Compound; Case; Theory; Mo(central)–O(leaving) Wiberg index; IAO charge on the central Mo atom [e]; Charge of the departing O atom in the intrinsic atomic orbital basis [e]
TS3 for Mo–O bond cleavage in MoO₂(OH)-OMoO₂OH (MoO₃ cluster model) by aqueous HF₂⁻; "2 further explicit waters, etchant at 1 mol/L, a path on which the metal first binds the new group; at this point: H transfer"; ωB97M-V/SMD//B3LYP-D4; 0.50; 1.97; -0.84
the second transition state in the aqueous cleavage of the Mo-O bond of MoO2(OH)-OMoO2OH (a cluster model of MoO3) by F⁻; "1 further explicit water, etchant at 1 mol/L, a path on which the metal first binds the new group; at this point: Mo-O breaks and 2 H transfers"; ωB97M-V/SMD//B3LYP-D4; 0.14; 1.93; -0.78
first transition state (TS1) for aqueous Mo-O scission in the MoO₃ model cluster MoO₂(OH)-OMoO₂OH by HF in the presence of H₃O⁺; "3 further explicit waters, etchant at 1 mol/L, its parts already together, a path on which the metal first binds the new group; at this point: Mo-F forms"; ωB97M-V/SMD//B3LYP-D4; 0.78; 1.94; -0.77